According to GGA-PBE, HfTi3Si4 (space group Pmmm, #47) has a longest distance from Hf to its first shell of neighbours of 2.915 Å. At the r²SCAN level, LaYO3 (space group P3m1, #156) ((10-10) biaxial strain, ε = -1.5%) shows a volume of 14.8 Å³/atom. At the GGA-PBEsol level, CsTlCl3 (space group Pm-3m, #221) shows a volume of 32.9 Å³/atom. According to PET-OMat-S+D3(BJ) (machine-learned potential), Ga4AlP5 (space group R3m, #160) has a volume of 20.2 Å³/atom. According to PET-OMat-S+D3(BJ) (machine-learned potential), Cu2BiSbS4 (space group P21/m, #11) has a lowest optical phonon at the zone centre (negative if imaginary) of 27.53 cm⁻¹. According to rev-vdW-DF2, ScB3N4 (space group C2/m, #12) has a mean distance from the Sc site to its 3 nearest neighbours of 2.169 Å. According to rSCAN, BaSe (space group Fm-3m, #225) (same cell size and shape as BaTe) has a Poisson's ratio (Hill average) of 0.134, a longitudinal speed of sound in a polycrystal of 2.919 km/s, a transverse speed of sound in a polycrystal of 1.898 km/s and an elastic Debye temperature of 175.1 K. At the GGA-PBE level, LiBaGaF6 (space group P-31c, #163) (uniaxial [0001] strain of -0.5%) shows an energy relative to the unstrained cell of 0.117 meV/atom and a uniaxial stress, positive in tension of -0.287 GPa. At the vdW-DF-cx level, zinc-blende InP ((110) biaxial strain, ε = +2.4%) shows an energy relative to the unstrained cell of 11.24 meV/atom and a mean in-plane stress, positive in tension of 2.822 GPa. According to optB88-vdW, TiSnTe4 (space group P2/m, #10) has a formation energy of -0.39 eV/atom. At the optB88-vdW level, HfTiS4 (space group P-3m1, #164) (uniaxial [0001] strain of +2.4%) shows a calculated band gap of 0.37 eV. At the r2SCAN+D3(BJ) level, InGaSe2 (space group R3m) shows a formation energy of -0.65 eV/atom.